tetragonal Ti5Zn4Al intermetallic (space group P4/mmm), (110) facet, 4.0-Å-thick slab by DFT (r2SCAN) => DOS within ~0.2 eV of EF 0.585 states/eV per atom, electron spin polarization in an energy window around EF -19.68 %, highest spin magnetic moment among all atomic sites 1.023 Bohr magnetons
TaNb2 intermetallic, thin film exposing the (001) face, ~10 Å thick, outermost Nb replaced by V by SCAN+rVV10 => DOS within ~0.2 eV of EF 1.160 states/eV per atom
BaPdGe2 (space group R-3m), (11-20) surface, 8.6 Å film by HSE03+SOC (remark: doubtful) => DOS within ~0.2 eV of EF 0.456 states/eV per atom
orthorhombic zirconium nitride (Zr3N2) (space group Immm), (100) facet, 9.8-Å-thick slab by DFT (PBEsol) => DOS within ~0.2 eV of EF 0.696 states/eV per atom
hexagonal LaPdPb intermetallic (space group P-62m), (10-10) facet, 20.1-Å-thick slab by vdW-DF3-opt2 => DOS within ~0.2 eV of EF 0.515 states/eV per atom
tetragonal zirconium copper arsenide (Zr4CuAs) (space group P4/mcc), (101) facet, 4.1-Å-thick slab by DFT (PBEsol) => DOS within ~0.2 eV of EF 1.099 states/eV per atom
hexagonal SrPdIn intermetallic (space group P-62m), (10-10) facet, 6.5-Å-thick slab by DFT (PBEsol) (remark: doubtful) => DOS within ~0.2 eV of EF 0.431 states/eV per atom
hexagonal V5Cr intermetallic (space group P63/mmc), (10-10) facet, 12.8-Å-thick slab by DFT (PBEsol) => DOS within ~0.2 eV of EF 0.978 states/eV per atom
tetragonal Ni6SbTe2 (100) (space group I4mm), 5.6-Å-thick slab by DFT (r2SCAN) => DOS within ~0.2 eV of EF 0.890 states/eV per atom
rock-salt ScSe (space group Fm-3m), (110) surface, 3.8 Å film by DFT (r2SCAN) => DOS within ~0.2 eV of EF 0.935 states/eV per atom
Pt2AgGa2 (space group P4/mbm), (100) surface, 11.1 Å film by HISS => DOS within ~0.2 eV of EF 0.244 states/eV per atom
orthorhombic PtAuAg2 intermetallic (space group Pmm2), (110) facet, 4.6-Å-thick slab by DFT (PBEsol) => DOS within ~0.2 eV of EF 0.506 states/eV per atom
SrScPd2Al (space group I-4m2), (100) surface, 6.4 Å film by hybrid DFT (HSE06) => DOS within ~0.2 eV of EF 0.523 states/eV per atom
triclinic tungsten rhenium telluride (WReTe4) (space group P-1), freestanding sheet, layer number N = 1 by HSE06+D3(BJ) => DOS within ~0.2 eV of EF 0.224 states/eV per atom
L11-ordered AuCu (10-10), 12.2-Å-thick slab by BLYP => DOS within ~0.2 eV of EF 0.279 states/eV per atom
trigonal Mg3RhAg2 intermetallic (space group P-3m1), (10-10) facet, 11.8-Å-thick slab by r2SCAN+D3(BJ)-ATM => DOS within ~0.2 eV of EF 0.369 states/eV per atom